According to r²SCAN, a 2D form of ordered MoTe₁.₇₅Se₀.₂₅ (remark: doubtful: the cell and its end members may not have kept one structure) has a ΔE_mix vs. isostructural 2D MoSe₂ and 2D MoTe₂ of 5.505 meV per atom.